formula, space group, case, functional, calculated energy band gap [eV]
Co3CuAl4, P2/m, "(110) surface, 6.9 Å film", HSE06 hybrid DFT, 0.00
TiPdNiGa, #216, -, HSE06 hybrid DFT, 0.00